Crystal, Symmetry, Case, Functional, Remark, Substitution energy [eV]
rocksalt YN, "Fm-3m, No. 225", "substitutional Ir on the Y site, site fraction 1/16", HSE06, doubtful: it includes the strain energy of another functional's geometry, 5.52